DFT results

* ordered GeS0.5Se0.5, neutral S-on-Se antisite in a sheet, periodic cell with 36 atoms: r²SCAN ionisation energy 4.48 eV
* Sc2O3 in R-3c, no. 167, (0001) surface, film 9.4 angstroms in thickness: PBE ionisation energy 8.16 eV
* Sb2Se2Te, two-dimensional structure: WC ionisation energy 5.64 eV
* MgZnSe2 in P63mc, (10-10) surface, 10.8 Å film: LDA ionisation energy 5.85 eV